DFT results

Compound	Case	Functional	Ti–B distance to the 4 nearest B neighbors [Å]	Force constant k of the Ti–B stretch (4 nearest B atoms) [eV/Å²]	Ti–P distance to the 6 nearest P neighbors [Å]	Force constant k of the Ti–P stretch (6 nearest P atoms) [eV/Å²]
zinc-blende boron phosphide	Ti in an interstitial position (Ti_i), charge state +1, 3 unpaired electrons	HSE06	2.07	10.0	2.39	9.3